Computed values

According to PBEsol, 3C-GaP (+2% uniaxial strain along [110]) has a directionally averaged hole effective mass (harmonic mean) of 0.206 mₑ, an E_strained − E_unstrained of 3.301 meV per atom and a uniaxial stress (+ tensile, − compressive) of 2.636 GPa. Experimentally, unstrained GaP (F-43m) has a hole mass of 0.5 m_e (mean value).
At the PBEsol level, Pb3Hf2SnO9 (Pm, monoclinic) (remark: doubtful: it relaxed to a cell whose proportions differ from the given one's by over 8%) shows a directionally averaged hole effective mass (harmonic mean) of 0.742 mₑ.